diffusion of the pair of substitutional Mn and a vacancy on Si sites along the (110) twin boundary in MnP-type NiSi / PBEsol (remark: not checked against measurements) / ΔE_seg (reference: same defect in bulk NiSi, negative = segregation favored) -1.52 eV